At the r²SCAN level, Pt₂Pd₅Zr in Pbam shows a field gradient Vzz (Pt) of -6.90 ×10²¹ V/m² and a field gradient's asymmetry (Pt) of 0.78. According to r²SCAN, SnIn₂ZnP₄ in I-42m has a hole polaron mass of 0.47 m_e.